At the DD-PBE0 on HSE06 geometries level, vanadium (V, which isn't a vacancy) on Mg's site in MgO in Fm-3m (charge +2, spin 1/2, about D4h symmetry, nucleus: O with 1 V at 1.99 Å and 5 Mg at 2.13 to 2.27 Å, 1.99 Å from the atom with the most spin, mean of 4 alike) shows an isotropic ¹⁷O hyperfine coupling a of 0.06 MHz, an axial ¹⁷O hyperfine coupling b (A∥ = a + 2b) of -5.10 MHz, a quadrupole coupling eQVzz/h of ¹⁷O of -2.24 MHz and a net spin on the atom (in its Voronoi cell) of 0.019 electrons.